* Mg$_6$S$_5$Se (space group C222): PET-OMat-S (machine-learned potential) (remark: without LO-TO splitting) top optical phonon 367 cm⁻¹
* Ba$_3$V$_2$O$_6$ (space group I4/mmm): MACE-MPA-0 (machine-learned potential) (remark: without LO-TO splitting) top optical phonon 501 cm⁻¹
* Cs$_3$Nb$_2$S$_{11}$ (space group C2/c): DFT (PBEsol) (remark: without LO-TO splitting) top optical phonon 521 cm⁻¹
* ScAu (space group Pm-3m): DFT (PBEsol) (remark: without LO-TO splitting) top optical phonon 153 cm⁻¹
* Ca$_6$SnSiO$_2$ (space group P4/mmm): DFT (PBEsol) (remark: without LO-TO splitting) top optical phonon 364 cm⁻¹
* TiNi$_7$ (space group P-6m2): SevenNet-l3i5 (machine-learned potential) (remark: without LO-TO splitting) top optical phonon 295 cm⁻¹
* AuPbBi (space group F-43m): MACE-MPA-0 (machine-learned potential) (remark: without LO-TO splitting) top optical phonon 78 cm⁻¹
* Zr$_4$SiCdC$_2$ (space group P-6m2): PET-MAD-S 1.6 (machine-learned potential) (remark: without LO-TO splitting) top optical phonon 555 cm⁻¹
* MgCu2-type ScNi$_2$, at 5 GPa: AM05 (remark: without LO-TO splitting) top optical phonon 323 cm⁻¹
* BaAlCuTe$_2$Se (space group Cmc2$_1$): PET-OMat-S (machine-learned potential) (remark: without LO-TO splitting) top optical phonon 261 cm⁻¹
* Hg4SSe3 (space group P3m1): PET-OMat-S (machine-learned potential) (remark: without LO-TO splitting) top optical phonon 228 cm⁻¹
* Nb$_3$Ru$_4$Cu (space group I4/mmm): PET-OMat-S (machine-learned potential) (remark: without LO-TO splitting) top optical phonon 249 cm⁻¹
* TaMn$_2$AlB$_4$ (space group Pmmm): MACE-MPA-0 (machine-learned potential) (remark: without LO-TO splitting) top optical phonon 784 cm⁻¹
* PbH$_3$BrClF (space group Pnma): rVV10 (remark: without LO-TO splitting) top optical phonon 1820 cm⁻¹
* HgAsSb (space group P3m1): DFT (r2SCAN) (remark: doubtful: it relaxed to a cell whose proportions differ from the given one's by over 8%; without LO-TO splitting) top optical phonon 197 cm⁻¹
* MgTe$_2$O$_5$ (space group C2/c): SevenNet-l3i5+D3(BJ) (machine-learned potential) (remark: without LO-TO splitting) top optical phonon 751 cm⁻¹